First-principles data

crystal & symmetry & system & functional & conduction band minimum below the vacuum level [eV] \\
\hline
O5 Ta1 V1 & P2$_{1}$/m, No. 11 & (010) surface plane, film 3.7 angstroms in thickness & PBEsol & 5.04 \\